Computed values

Sc$_{4}$As$_{3}$Se (Pm-3m)
functional: r²SCAN
remark: metallic, and in good metals electrons carry most of the heat
electronic heat conductivity λ$_{e}$ at 300 K by the Wiedemann–Franz–Lorenz law: 40 W/(m K)
bulk/shear modulus ratio: 1.45
P-wave velocity V$_{P}$: 6.01 km s⁻¹
transverse sound velocity: 3.60 km s⁻¹
average sound velocity: 3.99 km s⁻¹
Θ$_{D}$: 434 K
minimum lattice thermal conductivity: 0.98 W/(m K)

AuSbAs$_{2}$ (C2/m)
functional: r²SCAN
real part of the dielectric function at 633 nm: -11
imaginary part of the dielectric constant at a wavelength of 633 nm: 22